Simulation summary

LDA gives ScAu2Al (Fm-3m) a magnetization M of 0.0 Bohr magnetons per atom.